RbTl₄Br₅ (space group Immm) by r2SCAN+SOC => magnitude of the valence-band spin splitting 0.00 meV, linear spin-splitting coefficient for holes 0.00 eV Å, CB spin splitting 0.00 meV, spin-splitting coefficient α for conduction electrons 0.00 eV Å
Fr₂NaAsBr₆ (space group Fm3̄m) by r2SCAN+SOC => magnitude of the valence-band spin splitting 0.00 meV, linear spin-splitting coefficient for holes 0.00 eV Å, CB spin splitting 0.00 meV, spin-splitting coefficient α for conduction electrons 0.00 eV Å